Q: What does r2SCAN+rVV10 give for the reaction H2S(g) → SH* + H* (dissociative adsorption; SH goes to the In atom and H to the P atom) at the two atoms of one dimer (bare In and bare P) on clean InP(001)-2×4 with mixed dimers (2.77 nm² cell)?
A: The R(S-In) in the transition-state geometry, new bond is 2.67 Å, the R(H-P) in the transition-state geometry, new bond is 1.74 Å, the transition-state interatomic distance of the S–H bond broken in the reaction is 1.66 Å and the lower bound on the imaginary mode frequency at the first-order saddle point is 722 cm^-1.